crystal; symmetry; system; theory; remark; result
bare diamond(100), with symmetric dimers (2×1); -; "C atom (in C2H5S; bonded to 2 H, C and S) of reacted EtSH (split into C2H5S (on C) and H (on C)), surface coverage 0.99 nm⁻²"; PBEsol ΔSCF on r2SCAN+rVV10 geometries; "not checked against measurements; other products may be lower"; C 1s CLS relative to C bonded to 2 H, C and S in gas-phase ethanethiol -1.02 eV
interstitially incorporated H close to where the SiO2 film meets the Si(001) substrate in model 2; -; 1.2 Å into the Si from interface 1, bonded to 2 Si at charge +1, bonded to 1 O at charge -1; DFT-HSE06; "one site in one model; the H stays a proton, with its electrons on the stack's own atoms; this method missed its lab check; includes rebonding"; "E − E_v of Si for the vertical 0 → -1 transition 1.33 eV; structural relaxation energy after vertical charging, q = 0 to q = -1 0.50 eV; E − E_v of Si for the vertical -1 → 0 transition 0.37 eV; structural relaxation energy after vertical charging, q = -1 to q = 0 0.46 eV; offset ΔQ of the potential energy minima in the configuration coordinate diagram, 0/-1 8.1 amu^½ Å"
corundum (Al2O3); -; copper–nitrogen complex (Cu_i–N_O), charge +3, spin 3/2, about C1 symmetry, nucleus: Cu with 5 O at 1.91 to 1.98 Å, 1 N at 1.93 Å and 1 Al at 2.28 Å, part of the defect, 1.93 Å from the atom with the most spin; DFT-HSE06; not checked against measurements; "C_Q(⁶³Cu) 40.0 MHz; quadrupole asymmetry parameter 0.03"
hydroxylated monoclinic HfO2(-111), with 2.3 terminal OH, 2.3 bridging OH and 2.3 H2O per nm²; -; reaction O-H* + WF6 → O-WF5* + HF (first ligand exchange), 1.31 nm² cell; RPBE//r2SCAN+rVV10; "not checked against measurements; other bonds change too"; E(separated products) − E(separated reactants) 0.57 eV
amorphous In-Ga-Zn-O (In:Ga:Zn = 4:1:1); -; "O atom (bonded to 3 In, 1 Ga and 1 Zn; to 3 In and 1 Ga without the defect; 2.82 Å from the defect) at an O vacancy holding one H (charge -1; as H on metal; the missing O was bonded to 3 In and 1 Zn; nearest metals In at 1.9 Å, Zn at 2.2 Å, In at 2.3 Å, In at 2.5 Å and Ga at 3.2 Å)"; HSE06 on r2SCAN geometries; "such values missed their lab check; a learned potential made the glass; it may ionize in a larger cell; metals trap two of the electrons, and in HSE06 such forms are almost never as stable as charge +1"; ¹⁷O C_Q -1.94 MHz
amorphous In-Ga-Zn-O (In:Ga:Zn = 3:1:1); -; "Ga atom (bonded to 5 O; 3.74 Å from the defect) at an O vacancy with one H 3.6 Å away (charge -1; as H on metal; the missing O was bonded to 3 In; the metals nearest to the vacant site are Ga at 1.7 Å, In at 1.7 Å, In at 2.3 Å, In at 3.1 Å and In at 3.1 Å)"; DFT-r2SCAN; "not checked against measurements; a learned potential made the glass; it may ionize in a larger cell; metals trap two of the electrons, and in HSE06 such forms are almost never as stable as charge +1; without the cell's charged background, about 0.2 eV higher per unit of positive charge; with the core hole its sign may differ"; "initial-state chemical shift of the Ga 1s binding energy from its mean in the defect-free film -0.18 eV; initial-state Ga 1s core-level shift (CLS) from the same atom's binding energy in the pristine structure -0.01 eV"
zinc blende GaP; F-43m, cubic; vacancy–silicon complex (Vac_P–Si_Ga), charge +1, spin 1/2, about Cs symmetry, nucleus: P with 1 Si at 2.29 Å and 3 Ga at 2.39 Å, 2.29 Å from the atom with the most spin, mean of 2 alike; r2SCAN on HSE06 geometries; "this charge is never the stable one; the isotropic part lacks core polarization"; "³¹P Fermi contact hyperfine constant 76.1 MHz; anisotropic part of the ³¹P hyperfine tensor, (A∥ − a_iso)/2 14.9 MHz"
atomic F adsorbed on Al/Cu-terminated η2-CuAl(001) (axes b < c < a); -; -; r2SCAN+rVV10//rev-vdW-DF2; the same calculation in rev-vdW-DF2 missed its lab check on binding energies; "adsorption Gibbs free energy ΔG_ads(T, p) at T = 200 °C and p = 10 Pa, harmonic approximation -4.67 eV; adsorption Gibbs free energy ΔG_ads(T, p) at T = 300 °C and p = 10 Pa, harmonic approximation -4.47 eV; adsorption Gibbs free energy ΔG_ads(T, p) at T = 400 °C and p = 10 Pa, harmonic approximation -4.26 eV"
gaseous [AlBr3]2; -; name: aluminium tribromide dimer; binary-encounter-Bethe (BEB) theory on G0W0 levels//ωB97X-D3(BJ); not checked against measurements; "electron-impact total ionization cross section (TICS) at 100 eV 27.2 Å²; electron-impact total ionization cross section (TICS) at 200 eV 20.2 Å²; electron-impact total ionization cross section (TICS) at 500 eV 11.2 Å²; electron-impact total ionization cross section (TICS) at 1000 eV 6.62 Å²"
tetragonal zirconium oxide (ZrO2); P42/nmc, tetragonal; iron dopant on a zirconium site; DFT-r2SCAN; this charge state isn't settled; "Bader charge of the Fe atom in charge state +6 1.97 e; Bader charge of the Fe atom in charge state +5 2.01 e; Bader charge of the Fe atom in charge state +3 1.93 e; Bader charge of the Fe atom in charge state -4 0.68 e"
rhombohedral GeTe; R3m, rhombohedral; polar rhombohedral structure, in compression along [0001], other stresses relaxed; DFT-PBEsol; "the structure may change to another form before the highest stress; past the first instability in r2SCAN"; "true compressive stress at 26% compression 6.06 GPa; true compressive stress at 28% compression 6.44 GPa; true compressive stress at 30% compression 6.65 GPa"
amorphous In-Zn oxide (In:Zn = 1:3); -; "Zn atom (neighbours O at 1.92, 1.94 and 2.01 Å; H at 1.70 Å; nearest metal Zn at 2.70 Å; 1.7 Å from the defect) at an O vacancy holding one H (charge +1; as H on metal; the missing O was bonded to 2 In and 2 Zn; nearest metals Zn at 1.9 Å, Zn at 2.2 Å, In at 2.4 Å, In at 2.4 Å and Zn at 3.1 Å)"; HSE06 ΔSCF on r2SCAN geometries; "not checked against measurements; a learned potential made the glass; without the cell's charged background, about 0.2 eV higher per unit of positive charge"; Zn 2p binding energy relative to the average for zinc in the defect-free film 0.61 eV
α-quartz SiO2; P3221, trigonal; tin–aluminum complex (Sn_Si–Al_Si), spin state with total moment 1 μB for defect charge 0 and 0 μB for defect charge -1; DFT-HSE06; the pair isn't bound at some charges; "generalized coordinate change ΔQ, charge states 0/-1 2.66 amu^½ Å; largest atomic displacement between the 0 and -1 charge states 0.19 Å"
cyclo[C(CHC)CHCHCHCH]* → cyclo[C(CC)CHCHCHCH]* + H* on Al/Ru-terminated RuAl(110); -; -; r2SCAN+rVV10//rev-vdW-DF2; "not checked against measurements; the slab's lower magnetic state isn't used"; reaction energy at infinite separation of the adsorbed species -0.11 eV
fluorinated (-111) surface of monoclinic ZrO2 with 18.0 F atoms per nm²; -; "reaction Zr* + 4 F* + 4 SiCl4(g) → Zr vacancy + ZrCl4(g) + 4 SiFCl3(g) at a top Zr atom (originally bonded to 6 F; already out on the surface, 6.4 Å from its lattice site), for a reconstructed variant of the surface, lateral cell area 1.33 nm²"; rev-vdW-DF2//r2SCAN+rVV10; "r2SCAN+rVV10 missed its lab check on which materials etch; the surface has many rebuilt forms, and lower ones may exist; the surface is metastable, as it has a lower form"; overall reaction energy per atom removed 0.98 eV
H_i near the a-Al2O3/1L-WSe2 interface; -; 0.4 Å from interface 2 on the monolayer WSe2 side, q = +1: bonded to 1 O, q = -1: bonded to 2 Al; HSE06+D3(BJ); "one site in one model; its depth differs with its charge; this method missed its lab check"; "(+1/-1) charge transition level above the VBM of monolayer WSe2 1.30 eV; (+1/-1) transition level below the conduction band minimum of monolayer WSe2 0.45 eV; (+1/-1) charge transition level above the VBM of amorphous Al2O3 3.49 eV; E_CBM(a-Al2O3) − ε(+1/-1) 1.94 eV"
reaction Pt(CH3)2(cod)(g) + 45/4 O2(g) → Pt(s) + 10 CO2(g) + 13/2 H2(g) + 5/2 H2O(g); -; cod: 1,5-cyclooctadiene; CCSD(T) with measured sublimation enthalpies; -; 298 K reaction enthalpy -48.05 eV
step N2H4* + I* → NH2NH* + HI* on Mo(321) with a preadsorbed I coverage of 5.4 nm⁻²; -; surface cell area 1.11 nm²; r2SCAN+rVV10//rev-vdW-DF2; "not checked against measurements; the layer rearranges into a higher form than its reference, and a lower one may exist"; reaction energy at infinite separation of the adsorbed species 1.16 eV
fluorinated (111)-oriented bixbyite Y2O3 surface with 3.1 μ-F per nm²; -; "C atom (in C5HF6O2; bonded to H and 2 C) of reacted hexafluoroacetylacetone (enol) (split into C5HF6O2 (on Y) and H (on O)), surface coverage 0.52 nm⁻²"; r2SCAN on r2SCAN+rVV10 geometries; "other products may be lower; less sure, as electrons probably drifted into a level that the hole pulls down"; "atoms-in-molecules (AIM) charge on C with the core vacancy present and its charge counted -1.25 e; ΔN_Bader of the adsorbate (core-hole state minus ground state, overestimates charge transfer) 0.18"
cubic ordered Ga0.25Al0.75P; P-43m, cubic; silver interstitial, ordered alloy; DFT-HSE06; "a lower state may be missing; this method missed its lab check"; "q_max (stable charge states) 1 e; lowest thermodynamically stable charge state -1 e"
cation–anion codoped Pca2₁ Hf0.5Zr0.5O2 (Sc on 3.12% of cation sites, H on 1.56% of anion sites); -; zero stress, one Zr16Hf15ScO63H SQS supercell, coherent switching, oxygen moving across the cation planes, Pbcm pathway; r2SCAN+rVV10; "this method missed its lab check; real films switch at far lower fields"; "forward-switching intrinsic E_c, from the steepest gradient of the energy–polarization path 15.2 MV/cm; intrinsic E_c from the steepest slope of the path (backward) 15.1 MV/cm"
Rh; Fm-3m; cleavage through a sheet of Ru on Rh sites in the (111) plane, 4.0 Ru per nm² or 1 per 4 primitive cells of the plane, neutral cell, cut between atomic planes 2.19 Å apart; DFT-r2SCAN; "this method missed its lab check; may be of another magnetic state; r2SCAN probably overstates the clean faces' magnetism"; "change in relaxed ideal work of fracture per Ru atom (energy at the new surface minus that in the bulk, negative if embrittling) 0.26 eV; relaxed (W_sep − W_sep,pure)/W_sep,pure 3.6 %"
P substituting for Si at the (211) twin boundary in C11b MoSi2; -; one solute atom per 0.85 nm²; RPBE; not checked against measurements; segregation energy at the most stable site, relative to a substitutional site in bulk MoSi2 (negative = favorable segregation) -0.36 eV
surface reaction Ti(CH3)_ads → Ti(CH2)_ads + H_ads on Ti5Si3(0001), Si/Ti termination; -; -; RPBE//rev-vdW-DF2; the program warned about an electronic state; E_TS − E_IS, with the adsorbed reactant as initial state 0.99 eV
Rh(PF3) on the Al/Rh-terminated (110) surface of RhAl at an initial P coverage of 7.9 atoms nm⁻²; -; surface cell area 1.01 nm²; optB88-vdW//rev-vdW-DF2; "the same calculation in rev-vdW-DF2 missed its lab check on clean surfaces; the surface itself rearranges; the layer rearranges into a lower form than its reference; the search may have missed a lower arrangement of the layer"; "formation energy relative to Rh(s), HF(g), PH3(g) and H2(g) -2.74 eV; adsorption energy difference from the bare surface (positive if weaker) -0.35 eV"
amorphous In-Ga-Zn-O (In:Ga:Zn = 2:1:3); -; "In atom (neighbours O at 2.13, 2.16, 2.18, 2.23 and 2.26 Å; H at 1.96 Å; nearest metal Zn at 3.08 Å; 1.96 Å from the defect) at an O vacancy holding two H (charge 0; as two H on metals; the missing O was bonded to 3 In and 1 Zn; nearest metals In at 2.0 Å, In at 2.1 Å, Zn at 2.5 Å, In at 2.6 Å and Zn at 3.2 Å)"; DFT-r2SCAN; "not checked against measurements; a learned potential made the glass; with the core hole its sign may differ"; "initial-state chemical shift of the In 1s binding energy from its mean in the defect-free film 0.23 eV; initial-state In 1s core-level shift (CLS) from the same atom's binding energy in the pristine structure 0.46 eV"
zinc blende InP; -; interstitial phosphorus, spin state with total moment 0 μB for defect charge +1 and 1 μB for defect charge 0; DD-r2SCAN; "a lower electronic state was found; such values missed their lab check"; "vertical optical transition energy for electron ionization at q = 0 1.32 eV; vertical luminescence energy for valence-band hole capture, initial defect charge 0 0.16 eV"
single Re atom on unsupported 1H-phase WSe2 monolayer with a W vacancy and three of the Se atoms bonded to it also missing, cut from the upper face; -; at the site where it settles coming from above; r2SCAN+rVV10; this method missed its lab check; signed height from the midplane of the layer, positive above -0.14 Å
amorphous In-Ga-Zn-O (In:Ga:Zn = 2:3:1); -; mean spectrum of 8 random O atoms, quenched structure 2, no defects, broadening of 1 eV, energy axis shifted so the ZnO peak matches experiment; r2SCAN with a full core hole; "not checked against measurements; a learned potential made the glass"; "O K-edge σ_abs at peak 1 of 2 1.01 Mb; maximum cross-section σ_max of O K-edge absorption peak 2 of 2 0.83 Mb"
oxidative attack of peracetic acid on the Si–Ge bond of SiF3–Ge(SiH3)3 (a cluster mimicking SiGe) in aqueous medium; -; stepwise oxidation mechanism, 3 additional explicit waters, etchant concentration 1 mol/L; PBE0-D3(BJ)/SMD//B3LYP-D4; "this method missed its lab check; ωB97M-V's barriers for Ge and SiGe are far above those from measured etch rates"; "overall free-energy barrier ΔG‡ (25 °C, largest climb from the reactants or any earlier minimum) 46.2 kJ/mol; per-bond log10 TST rate (rate in s⁻¹) for 1 M etchant at T = 25 °C 4.7"
reaction Ni(acac)2* → Ni(acac)* + acac* on Al-terminated Ni2Al3(10-11); -; acac: acetylacetonate; optB88-vdW//rev-vdW-DF2; the same calculation in rev-vdW-DF2 missed its lab check; "E_TS − E_IS, with the adsorbed reactant as initial state 0.15 eV; transition-state energy referenced to the vapour-phase reactant -5.61 eV"
cubic BN; -; manganese dopant on a boron site, charge -1, spin 5/2, about Td symmetry, nucleus: B with 4 N at 1.50 to 1.59 Å, 2.6 Å from the atom with the most spin, mean of 12 alike; DFT-HSE06; in a test radical the isotropic part was over 25% off the all-electron value; "smallest-magnitude principal value of the ¹¹B hyperfine tensor 0.83 MHz; intermediate-magnitude principal value of the ¹¹B hyperfine tensor 1.08 MHz; boron-11 HFC principal value (largest in magnitude) 4.75 MHz; core polarisation term of the ¹¹B isotropic HFCC -0.03 MHz"